Calculated properties

r2SCAN0 predicts that monoclinic Sc4InAlGa2N8 (P2/m) (remark: doubtful: it includes the strain energy of another functional's geometry) has an energy of mixing ΔE_mix (reference states: Sc4InAl3N8 and Sc4InGa3N8, both in space group P2/m) of 2.413 meV atom⁻¹.